formula; symmetry; theory; density ρ [g/cc]; E_coh per atom [eV atom⁻¹]
Tl₂CuAuS₂; C2/m, monoclinic; r2SCAN+rVV10; 8.28; 3.41